Computed values

| Formula | System | Theory | Remark | Saturation coverage (until sites run out or further molecules gain over 0.7 eV less than the first) [molecules per nm²] |
|---|---|---|---|---|
| amorphous HfO2 with 6.7 OH per nm² | inhibitor layer of 1-octanethiol (bound by OctSH + OH* → C8H17S* + H2O), 1.19 nm² cell | optB88-vdW//r2SCAN+rVV10 | r2SCAN+rVV10 missed its lab check on layers' densities and losses; one patch of a glass that a learned potential made; the full layer is unfavourable at 200 °C and 100 Pa | 4.2 |